Computed values

r2SCAN gives trigonal NbTa3CN3 [P3m1] a density of 13.08 g/cm³, a mean distance to the nearest neighbour of 2.217 Å, a lattice constant a of 2.966 Å, a lattice constant c of 11.50 Å and a mean distance from the Ta site to its 6 nearest neighbours of 2.230 Å.
MACE-MPA-0 (machine-learned potential) gives rhombohedral ordered Ge0.7Si0.3 [R3m] a bulk modulus of 76 GPa.
r2SCAN predicts that Sc3Pd2Ni [P4/mmm] (remark: without LO-TO splitting) has a highest zone-center phonon frequency of 245 cm⁻¹.
PBEsol predicts that tetragonal HfTaZnGa [I-4m2] has an elastic constant C13 of 112.7 GPa, an elastic constant C33 of 199.4 GPa, an elastic constant C44 of 114.4 GPa, a Poisson's ratio (Hill average) of 0.301, a longitudinal speed of sound in a polycrystal of 4.372 km/s and a transverse speed of sound in a polycrystal of 2.331 km/s.
PBEsol+U gives tetragonal NbVFe2Sb2 [P-4m2] an energy of mixing from NbFeSb and VFeSb in the F-43m structure of 9.109 meV/atom.
r2SCAN gives cubic ordered PtAl0.25Ga0.75Ge [P-43m] a density of 10.27 g/cm³, a mean distance to the nearest neighbour of 2.567 Å, a lattice constant a of 5.957 Å, a mean distance from Ga to its 4 nearest neighbours of 2.592 Å and a mean distance from Al to its 4 nearest neighbours of 2.543 Å.
r2SCAN+SOC gives tetragonal MoRh [P4/mmm] a density of states within about 0.2 eV of the Fermi level of 0.489 states/eV per atom.
OFR2 predicts that CaF2-type PtAl2 (uniaxial strain ∥ [001]: -3.6%) has a density of states within about 0.2 eV of the Fermi level of 0.393 states/eV per atom, a mean Fermi velocity of 9.777 10⁵ m/s, an energy relative to the unstrained cell of 7.140 meV/atom and a uniaxial stress, positive in tension of -3.892 GPa.
r2SCAN predicts that orthorhombic Fe2SnPb [Imm2] has a volume of 19.5 Å³ per atom.
LDA predicts that Li2PbGeSe2S2 [Fmm2] (remark: doubtful) has a mean electron effective mass of 0.31 electron masses.
r2SCAN gives orthorhombic ordered Ga0.4Al0.6P0.6As0.4 [Imm2] a density of 3.603 g/cm³, a mean distance to the nearest neighbour of 2.383 Å, a lattice constant a of 3.925 Å, a lattice constant b of 19.62 Å, a lattice constant c of 5.546 Å and a mean distance from the As site to its 4 nearest neighbours of 2.442 Å.
r2SCAN predicts that tetragonal Ti8Mo2CuNi [I4/mmm] has a volume of 15.5 Å³ per atom.
PET-OMat-S (machine-learned potential) gives tetragonal SrAg2PbS4 [I-42m] a lowest optical phonon at the zone centre (negative if imaginary) of 54.01 cm⁻¹.
HSE06 predicts that Zr3Au6Fe2Co [C2/m] has a calculated band gap of 0.00 eV.
HSE06 gives orthorhombic NH4At [Imm2] a calculated band gap of 3.89 eV.
rev-vdW-DF2 gives HfPt2S4Se2 [P-3m1] a hole mass (harmonic mean over directions) of 0.699 m_e, a shear modulus (Hill average) of 29.62 GPa, a Young's modulus (Hill average) of 72.95 GPa, an elastic constant C11 of 160.5 GPa and an elastic constant C12 of 43.58 GPa.